Simulation summary

## CoPd in Pmma, at 20 GPa
PET-OMat-S (machine-learned potential) results
V/N: 11.9 Å³ per atom

## UNi₅Si₃ in P4/mmm, tetragonal
r2SCAN meta-GGA results
remark: doubtful
V/N: 13.0 Å³ per atom